Calculated properties

- Ag₂CuAlSe₄ [No. 82], Cu-site In, 1/4 substitution: EV93 density of states within about 0.4 eV of the Fermi energy 0.553 states/eV per atom
- Ni₃Cu [No. 65]: PBEsol density of states within about 0.4 eV of the Fermi energy 1.486 states/eV per atom, DOS spin polarization near E_F -44.93 %, maximum local spin moment 0.524 Bohr magnetons
- Hf₂TaSSe₅ [No. 156], neutral S-on-Se antisite defect (site 5 of 5), 36-atom simulation cell: r2SCAN+D3(BJ)-ATM density of states within about 0.4 eV of the Fermi energy 0.253 states/eV per atom
- TiNbO₄ [No. 8], O-site N (site 7 of 9), with 4.17% nitrogen: HSE06 (remark: doubtful: the result may have an error that comes from the set-up or the analysis) density of states within about 0.4 eV of the Fermi energy 0.190 states/eV per atom